Computed values

We ran PBEsol on HSE06 geometries on Nb in an interstitial position (Nb_i) in diamond cubic elemental silicon (charge 0, spin 1/2, about C3v symmetry, nucleus: Si with 4 Si at 2.32 to 2.48 Å and 1 Nb at 2.46 Å, 2.46 Å from the atom with the most spin, mean of 3 alike) (remark: sensitive to the k-mesh) and found that its net spin on the atom (in its Voronoi cell) is 0.023 electrons.